Computed values

crystal & space group & system & functional & result \\
\hline
hexagonal BaGaBO3F2 & P6_3/m & - & DFT-r2SCAN & bulk elastic modulus 78 GPa \\
orthorhombic barium palladium sulfide Ba3Pd2S & Cmmm & - & DFT-r2SCAN & ΔHf -1.2 eV/atom \\
delafossite CoCuO2 & R-3m & temperature: 300 & Boltzmann equation in r2SCAN & avg. lattice thermal conductivity (LTC) at 300 K with the r2SCAN meta-GGA 110.5 W m-1 K-1; lowest directional κL at 300 K (r2SCAN, phonon BTE) 110.25 W m-1 K-1; highest-to-lowest directional ratio of lattice thermal conductivity κl at 300 K obtained by solving the BTE with r2SCAN force constants 1.01; mean relative phonon linewidth at 300 K (BTE, r2SCAN) 1.24 %; off-diagonal fraction κOD/κL at 300 K (BTE, r2SCAN) 0.09 % \\
hexagonal magnesium tantalum nitride MgTaN2 & P6_3/mmc & - & DFT-r2SCAN & rms group velocity of electrons at the Fermi energy 3.59 10⁵ m/s; Drude plasma frequency for E ∥ a 2.83 eV; ωp,b 2.83 eV; Drude plasma frequency for E ∥ c 2.27 eV \\